DFT results

chalcocyanite (copper sulfate) by AM05 (remark: in its own antiferromagnetic order) => net spin moment 0.00 μB/atom